formula  space group  case  method  formation enthalpy [eV]
Ti5TaIr2  No. 115  neutral Ti vacancy (V_Ti) (site 1 of 2), 32-atom cell, chemical potentials of the pure elements  PET-OMAD-S (machine-learned potential)  2.68